AgBa$_{2}$Cu [P4/mmm] | rev-vdW-DF2 (remark: doubtful) | mean Fermi velocity 3.822 10⁵ m/s
AlLaO$_{6}$W [P312] | r2SCAN | energy of formation -3.07 eV/atom